DFT results

We ran DFT-r2SCAN on SrCuAl2 (#160) and found that its mean atoms-in-molecules (AIM) basin volume for Sr is 22.1 Å3, its mean atoms-in-molecules (AIM) basin volume for Cu is 27.7 Å3 and its mean atoms-in-molecules (AIM) basin volume for Al is 21.0 Å3.